Computed values

[DFT-PBE] CoNiC₂O₆ (R3̄, rhombohedral), +1.6% equibiaxial strain in (101̄0): c-axis lattice parameter = 15.20 Å, volumetric mass density = 4.121 g cm⁻³, average nearest-neighbor distance = 1.460 Å, shortest Ni nearest-neighbour distance = 2.089 Å, d_max from Ni to its first coordination shell = 2.134 Å, lattice strain Δd/d0 of the (101̄0) planes = -1.111 %